DFT results

compound	space group	case	method	remark	result	measured
monoclinic CaCo4Si4Zr(010) slab	C2/m, no. 12	5.7 Å film	PBE	-	density of states within about 0.2 eV of the Fermi energy 0.765 states/eV per atom	-
PbGe11	P3m1	-	optB86b-vdW	doubtful	density of states within about 0.4 eV of the Fermi energy 0.121 states/eV per atom	-
orthorhombic As3Ga2In(010) slab	Cmc2_1, no. 36	10.6 Å film	PBEsol	-	EA 4.07 eV	-
rhombohedral iron palladium (FePd)	R-3m, no. 166	nickel replacing palladium, 25% Ni	PBEsol	-	density of states within about 0.4 eV of the Fermi energy 0.948 states/eV per atom; spin polarization around the Fermi energy -59.75 %; M_tot per cell 12.81 μB; maximum local spin moment 2.776 μB	-
tetragonal NbW2	I4/mmm, no. 139	-	PET-MAD-S 1.6 (machine-learned potential)	-	formation energy from the elements -0.03 eV/atom	-
CsCl-type cobalt aluminide(110) slab	-	8.0 Å film	r²SCAN	-	surface energy per unit area 2.47 J m-2	-
trigonal ordered In0.5Al0.5N	P3m1, no. 156	neutral oxygen in an interstitial position, 36-atom cell	WC	-	calculated largest spacing between adjacent energy levels near the Fermi level 1.054 eV; calculated HOMO-LUMO energy gap ΔE_HL 1.054 eV	In0.5Al0.5N (alloy, wurtzite, P63mc): optical gap 2.56 eV (film, sputtered on sapphire, degenerate n-type 10^20-10^21 cm-3, Burstein-Moss shifted)
tetragonal Al2CoRu	P4/mmm, no. 123	-	MACE-MPA-0 (machine-learned potential)	-	second-order elastic constant C44 117.2 GPa; Poisson's ratio from the Hill-averaged bulk and shear moduli 0.240; isotropic aggregate V_P 6.954 km/s; transverse elastic wave velocity in the polycrystal 4.067 km/s; Debye temperature from elastic wave velocities 576.0 K	-
Heusler Co2MnSi(110) slab	Fm-3m, no. 225	5.9 Å film	PBEsol	-	density of states within about 0.2 eV of the Fermi energy 0.845 states/eV per atom; spin polarization around the Fermi energy 13.57 %; maximum local spin moment 3.213 μB	-
orthorhombic ordered NiGe0.5Si0.5(110) slab	Pmm2, no. 25	4.6 Å film	PBEsol	-	WF 4.73 eV	-
gamma-NOTa(100) slab	-	12.4 Å film	RPBE	-	VBM depth below vacuum 6.78 eV	-
pyrochroite H2MnO2	P-3m1	sheet, 2 layers	HSE06	not the ground state	maximum local spin moment 4.609 μB	-